ordered Sn0.75Si0.25C (space group Amm2), boron on the silicon site, B doping level: 25%
functional: PBE
a-axis lattice constant: 3.448 Å
lattice parameter b: 6.901 Å
lattice parameter c: 9.808 Å
average bond length at the dopant site (4 nearest neighbors): 1.842 Å
lattice volume change on a per-atom basis: -1.615 %

SnO2, (110) film, about 7 Å thick, with Zr for the outermost Sn
functional: PBE
CBM depth below vacuum: 4.03 eV

Mg2CdZnO4 (space group P4mm), (110) surface, 4.4 Å film
functional: MACE-MPA-0 (machine-learned potential)
surface energy σ: 0.64 J/m^2

rutile-type PdF2 (001), 5.2 Å thin film
functional: PBE
surface energy σ: 0.58 J/m^2

vacancy-ordered double perovskite Cs2SnCl6 (space group Fm-3m), neutral native tin interstitial, 36-atom simulation cell, with respect to the elemental phases
functional: PBE
remark: doubtful
E_f: 0.74 eV

Ta2Nb2CN3 (space group P3m1), neutral vacant tantalum site (next to 3 C and 3 N), 32-atom simulation cell, with respect to the elemental phases
functional: PBE
E_f: 3.84 eV

body-centered tetragonal ZnO (100), 11.0 Å thin film
functional: HSE06@PBE
calculated energy gap: 2.72 eV
measured: bulk ZnO (phase not stated): band gap 3.37 eV (bulk literature value)

L10 NiPt (space group P4/mmm)
functional: vdW-DF-cx
heat of formation: -0.08 eV atom⁻¹
measured: Pt0.5Ni0.5 (alloy, Fm-3m): formation enthalpy -9.264 kJ/mol (298 K, solid solution, from solid Pt and Ni)

HfTaC2 (11-20) (space group R-3m), 9.6 Å thin film
functional: PBE
calculated energy gap: 0.00 eV

AgCuAl2O4 (space group P-6m2), neutral copper-on-aluminum antisite defect, 32-atom supercell
functional: PBE
average outward relaxation of the first-neighbor shell around the defect: 0.084 Å
maximum host-atom displacement Δr_max: 0.090 Å

B3N2As (100) (space group Imm2), 5.7 Å thin film
functional: PBE
ionization potential: 5.81 eV

AgInS2 (11-20) (space group R-3m), 5.7 Å thin film
functional: PBE
work function Φ: 4.63 eV